rev-vdW-DF2 run on Al(CH3)* on Cu(111) finished: sum of net atomic Bader charges over the adsorbate = 0.97 e, work function change upon adsorption at one adsorbate per 0.9 nm² = -0.46 eV, maximum harmonic vibrational wavenumber of the adsorbate = 3018 cm⁻¹
B2GP-PLYP-D3(BJ)//ωB97X-D3(BJ) run on gas-phase dissociative ionization e⁻ + Ru(allyl)Br(CO) → RuBr(CO) + allyl⁺ + 2 e⁻ (remark: not checked against measurements; a ground state's spin is unsure) finished: thermodynamic energy threshold E_thr at 0 K = 11.67 eV
TASK on r2SCAN geometries run on heavily doped Si (Fd-3m) with Sb substituting for 0.463% of the host atoms (2.3×10²⁰ cm⁻³), neutral dopants in a periodic supercell, undoped r2SCAN lattice parameters, without SOC (remark: the same calculation in HSE06 missed its lab check) finished: calculated bandgap shift upon doping, measured between the host-like band edges = -0.015 eV
transition-state theory on HSE06-D3(BJ)//r2SCAN+rVV10 run on non-crystalline TiO2 with 4.1 surface OH groups per square nanometer, reaction O-H* + MoO2Cl2 → O-MoO2Cl* + HCl at a full inhibitor layer of (dimethylamino)trimethylsilane (bound by SiMe3(NMe2) + H* → SiC3H9* + C2H7N; 3.4 per nm²), less one molecule per cell,, 1.46 nm² supercell, gas pressure 10 Pa (remark: not checked against measurements; one patch of a glass that a learned potential made; with estimated vibrations) finished: Arrhenius activation energy of the reaction from the adsorbed state at 400 °C = 0.67 eV, log10 of the rate constant from the adsorbed state in s⁻¹ at 400 °C = 8.2, log10 of the reverse rate constant in s⁻¹ at 400 °C = 8.7, log10 γ (γ = reaction probability per collision) at 400 °C = -3.3
r2SCAN+rVV10//rev-vdW-DF2 run on cyclo[C(CH3)(SiH2)CHCHCHCH] adsorbed on Sc/Si-terminated ScSi(010) (axes c < a < b) (remark: the same calculation in rev-vdW-DF2 missed its lab check; the program warned about an electronic state) finished: formation energy E_f with respect to gaseous CH4, SiH4 and H2 = 5.57 eV
rev-vdW-DF2//PBE0-D3(BJ) run on gas-phase reaction SiBrI3 → SiI3 + Br (remark: not checked against measurements) finished: Δ_rH(298 K) = 325.7 kJ/mol
rev-vdW-DF2 run on sublimation 1/8 Li8(OtBu)8(s) → LiC4H9O(g), molecular crystal, SG I-4, 1 f.u./primitive cell (remark: this method missed its lab check on differences between like compounds; the crystal's structure is less sure, from a coarse mesh; this functional's sublimation energies depend on the pseudopotentials) finished: magnitude of the static lattice energy (vibrations neglected) = 208.6 kJ/mol, enthalpy change on sublimation at 298 K = 203.7 kJ/mol
HSE06 run on model 2 of an O vacancy with added 2 F near the a-SiO2/a-InGaZnO4 interface, 1.7 angstroms inside the SiO2 (amorphous) from interface 1 (remark: one site in one model; not checked against measurements) finished: binding energy, positive = bound, referenced to 2 separate F interstitial atoms 5.4 Å into the amorphous SiO2, at E_F = E_C(a-InGaZnO4) = 7.53 eV
LAK + Boltzmann transport run on Ru/Ir(111) interface with fcc Ir and a thin melt-quenched Ru layer, layer with 31 atoms nm⁻², mean of 2 structures, cell cross-section 102 Å² (remark: the same calculation in r2SCAN missed its lab check; a learned potential made the layer; so thin a layer can crystallize, which makes the result depend on the cell) finished: drift-momentum loss fraction 1 − p on electron scattering (specular = 0) = 0.470, one surface's contribution to (ρ − ρ_0)d in a thick film = 2.78 μΩ cm nm
r2SCAN+rVV10 run on LiF (100), reaction Li* + F* + C2H6(g) → Li vacancy + Li(C2H5)(g) + HF(g) at a top Li atom (originally bonded to 5 F), 1.18 nm² surface cell (remark: this method missed its lab check on which materials etch) finished: energy of the overall reaction per atom removed = 7.02 eV
optB88-vdW//rev-vdW-DF2 run on the reaction BHCl2* → BHCl* + Cl* on Ru(0001) (remark: the same calculation in rev-vdW-DF2 missed its lab check) finished: barrier height from the adsorbed reactant to the transition state = 0.08 eV, transition-state energy referenced to the vapor-phase reactant = -1.91 eV
r2SCAN+rVV10 run on imidazole adsorbed on bare W(110), coverage 0.88 per nm², intact finished: surface distortion energy = 0.36 eV, adsorbate distortion energy = 4.28 eV, interaction energy between the deformed adsorbate and the deformed surface = -7.48 eV, E_c^nl contribution to E_ads = -0.58 eV
r2SCAN on r2SCAN+rVV10 geometries run on methyl-terminated OSG (SiCOH) with Me/Si = 1.0 (Si22C22O33H66 cell), reaction Si-CH3 + HF → Si-F + CH4 of one molecule with one Si-CH3 bond, for one representative 1.84 Å Si–C bond, attacked Si coordinated by 3 O and 1 C, leaving C by 3 H and 1 Si, at 110°, 111° and 113° to the breaking bond (remark: not checked against measurements; the glass is a bond-switching model) finished: energy of the unreacted molecule adjacent to the bond vs. the isolated molecule and guest-free glass = -0.42 eV
PBEsol on rescaled r2SCAN geometries run on MoP (P-6m2), free-standing 0.48 nm thick (0001) film, 3 atomic layers, both faces Mo-terminated finished: density of states at the Fermi level = 0.816 states/(eV atom)
r2SCAN+rVV10 with HSE06 band edges + a polaron self-interaction correction run on ordered In0.75Al0.25As (P-43m), N at an interstitial site (N_i), chemically ordered alloy, elemental reservoirs (Δμ_i = 0 for all species) (remark: a lower state may be missing; not checked against measurements) finished: defect formation enthalpy with the Fermi energy at midgap = 2.25 eV, most stable charge state with the Fermi level at midgap = 0.00 e
HSE06 + transition-state theory with a kT/h prefactor run on a Si dangling bond (backed by two Si and one O) near the interface of HfO2/SiO2 on Si(001), 0.6 Å into the Si from interface 1, the upper (001) face of Si against SiO2, total charge 0, reaction: Si-F + H2O → Si-OH + HF (remark: one path at one site in one model; not checked against measurements) finished: log10(k_forward [s⁻¹]), ZPE included, at 125 °C = -2.0, log10(k_forward [s⁻¹]), ZPE included, at 400 °C = 4.3, log10 of the reverse-reaction rate per second with zero-point vibrational energy correction, 125 °C = -22.9, log10 of the reverse-reaction rate per second with zero-point vibrational energy correction, 400 °C = -8.1
r2SCAN+rVV10 run on amorphous AlOF model, reaction Al* + 3 F* + HNMe2(g) → Al vacancy + AlF2(NMe2)(g) + HF(g) at a top Al atom (originally bonded to 4 F and 2 O), surface: rebuilt, cell area: 1.39 nm² (remark: this method missed its lab check on which materials etch; one site of one small amorphous model) finished: energy of the overall reaction per atom removed = 6.48 eV
PBEsol run on Hf0.5Zr0.5O2:Ca (9.38 cat%) in the monoclinic P21/c phase with compensating V_O on 4.69% of sites, zero external stress, random alloy modelled by one Zr15Hf14Ca3O61 SQS finished: orientationally averaged static dielectric constant, clamped cell = 18.7, smallest principal value of ε_r^S (static) = 16.3, intermediate principal static κ at fixed strain = 19.2, largest principal static relative permittivity ε^S = 20.5
r2SCAN + T-matrix and Boltzmann transport run on alpha-Al2O3 (R-3c), Be on Al's site, charge -1, Be relaxed off the site, no free-carrier scattering, averaged over directions (remark: this method missed its lab check on dopants that give free carriers; the defect's scattering is probably a little low) finished: critical defect concentration for a 10% drop in κ_L at 300 K = 7.4e+19 cm^-3
ωB97M-V//r2SCAN+rVV10 run on clean amorphous HfO2 surface, ligand transfer O* + SiF4 → O-SiF3* + F*, which hands F to a top Hf atom (originally bonded to 5 O), 1.19 nm² surface cell (remark: not checked against measurements; one patch of a glass that a learned potential made) finished: energy change from the separated reactants to the product = -2.61 eV, product energy relative to the isolated reactants, at the most favourable site found = -3.07 eV
B3LYP-D4/C-PCM with no outer waters run on [Ce(C2H6O7P2)(H2O)7]2+ cation in aqueous media, tricapped trigonal prismatic, singlet, ligand bound by 2 phosphoryl O, protonated at alcohol O and phosphoryl O ×2; ligand, in any protonation state: 1-hydroxyethane-1,1-diphosphonate finished: shortest bond length from Ce to the ligand's phosphoryl O = 2.211 Å, longest bond length from Ce to the ligand's phosphoryl O = 2.240 Å, shortest bond distance between cerium and an aqua ligand = 2.495 Å, longest Ce–O(H2O) bond = 2.556 Å
r²SCAN run on amorphous InGaZnO4 (cooled at 270 K/ps), O atom (bonded to 2 Ga and 1 Zn; 3.04 Å from the defect) at an O vacancy holding one H (charge -1; as H on metal; the missing O was bonded to 2 In and 2 Ga; nearest metals Ga at 1.8 Å, Ga at 2.3 Å, In at 2.5 Å, Zn at 3.4 Å and In at 3.5 Å) (remark: such values missed their lab check; a learned potential made the glass; the structure isn't a minimum in HSE06; it may ionize in a larger cell; metals trap two of the electrons, and in HSE06 such forms are almost never as stable as charge +1; includes a lasting rearrangement of the glass) finished: NQCC C_Q for ¹⁷O = 5.04 MHz, η_Q = 0.82
r2SCAN-D4//ωB97X-D3(BJ) run on gaseous P(CF3)2, name: bis(trifluoromethyl)phosphorus (remark: not checked against measurements) finished: ionisation energy (vertical) = 10.74 eV, adiabatic ionisation energy to the rearranged cation = 8.49 eV, vertical electron affinity EA_v = 2.33 eV, adiabatic electron affinity EA_ad = 2.66 eV, first VDE of the corresponding monoanion = 2.86 eV
HSE06 run on wurtzite AlN (P63mc), Ta on the Al site (TaAl), lowest-energy configuration for each charge state (remark: not checked against measurements) finished: ΔE_f (q = +1, E_F = E_VBM) at a hydrostatic volume change ΔV/V_0 = -1.5% = 127 meV, ΔE_f (q = +1, E_F = E_VBM) at a hydrostatic volume change ΔV/V_0 = +1.5% = -122 meV, strain-induced shift in formation energy under -2% in-plane biaxial strain on (001), q = +1, E_F = E_VBM = 231 meV, strain-induced shift in formation energy under +2% in-plane biaxial strain on (001), q = +1, E_F = E_VBM = -219 meV, strain-induced shift in formation energy for the lowest-energy defect orientation, uniaxial stress along [100], -1% strain, q = +1, E_F = E_VBM = 19 meV, strain-induced shift in formation energy for the lowest-energy defect orientation, uniaxial stress along [100], +1% strain, q = +1, E_F = E_VBM = -57 meV
HSE06 run on ordered Sc0.125Al0.875N (Cm), Re on the Sc site (ReSc), ordered phase of the alloy finished: ZPL (e⁻ capture at q = +2) = 2.77 eV, reorganisation energy λ for electron capture by a centre of charge +2 = 0.72 eV, ⟨ħω⟩ (e⁻ capture, initial q = +2) = 86 meV, lower limit of the Huang-Rhys parameter for electron capture at q = +2 = 8.4, classical nonradiative multiphonon (NMP) barrier for electron capture in charge state +2 = 1.46 eV, luminescence band maximum for radiative capture of an electron by the defect with charge +2 = 2.05 eV
harmonic transition-state theory on rev-vdW-DF2 run on reaction NH* + O* → OH* + N* on Mo/N-terminated β-Mo2N(001) (remark: this method missed its lab check on barriers; the barrier may be too low, as DFT didn't follow the whole path; a much lower path may exist) finished: log10 k_fwd (s⁻¹ per site, unit coverages) at 200 °C = -0.3, log10 k_fwd (s⁻¹ per site, unit coverages) at 300 °C = 1.9, log10 k_fwd (s⁻¹ per site, unit coverages) at 400 °C = 3.5, log₁₀(k_−1/s⁻¹), reverse step, per site with θ = 1 for each reacting adsorbate, T = 300 °C = 4.3
r²SCAN run on monoclinic ZrO2 (P21/c), Ag on Zr's site, in its lowest form at each charge (remark: not checked against measurements) finished: (2−/3−) thermodynamic transition level above the valence band edge = 2.22 eV, d(E_T − E_V)/dp, -2/-3 level = 36 meV/GPa, rate of change with pressure of E_C − E_T for the (-2/-3) level = -35 meV/GPa
HSE06 run on missing O atom with N added, near the boundary of amorphous Al2O3 on amorphous InGaZn4O7, 0.2 angstroms inside the Al2O3 (amorphous) from interface 1 (remark: one site in one model) finished: net spin moment of the cell at charge 0 = 1 μB, distance from the N atom to its nearest bonded neighbor, Ga, in the 0 charge state = 1.91 Å, IAO partial charge on N (charge state 0) = -0.95 e, maximum on-site spin moment from Hirshfeld partitioning, on N, charge state 0 = 0.62 μB
r2SCAN+rVV10 run on polar Pca2₁ phase of ZrO2 with 3.12 cat.% La and 3.12 cat.% Nb, at zero stress, single quasirandom Zr30LaNbO64 supercell without domain walls, tensor axes: 1 long axis, 3 along P (P = 0 in fluorite) (remark: not checked against measurements) finished: piezoelectric tensor element e33 = -1.83 C/m², piezoelectric tensor element e31 = -2.00 C/m², piezoelectric tensor element e32 = -1.96 C/m², piezoelectric tensor element e15 = -0.27 C/m², piezoelectric tensor element e24 = 0.78 C/m²
r2SCAN-D4//ωB97X-D3(BJ) run on dissociative (e,2e) ionization of gas-phase W(PH3) to PH3⁺ and neutral W (remark: not checked against measurements; includes a large, rough spin-orbit shift; a ground state's spin is unsure; the neutral has a lower form) finished: thermodynamic energy threshold E_thr at 0 K = 10.24 eV
r2SCAN-D4//ωB97X-D3(BJ) run on pre-reaction adduct of HN(CH3)2 with the OSiH2OSiH2OSiH2 ring en route to CH3N(CH3)SiH2OSiH2OSiH2OH in the gas phase, singlet; second reactant: a molecular model of a siloxane ring of three Si; surface modeled: silica (remark: not checked against measurements) finished: enthalpy relative to the separated reactants at 298 K = -33.9 kJ/mol
r2SCAN-D4//ωB97X-D3(BJ) run on the gas-phase dissociative ionization e⁻ + MoCl3(NCMe) → MoCl2(NCMe)⁺ (rearranged) + Cl + 2 e⁻, NCMe: acetonitrile (remark: not checked against measurements) finished: thermodynamic energy threshold E_thr at 0 K = 10.53 eV